DFT results

optB86b-vdW predicts that a parallel bilayer of BN in Ab Bc stacking (at -1% biaxial strain, sites lettered from the bottom, anions in capitals) (remark: not checked against measurements) has an electrostatic potential step Δφ across the slab (vacuum above minus below) of 132.6 mV, an ω_shear (rigid layers) of 35.3 cm⁻¹, a LB mode frequency (rigid-layer approximation) of 88.0 cm⁻¹ and an interlayer electrostatic potential difference (top minus bottom, averaged over each layer's atoms) of 128.7 mV.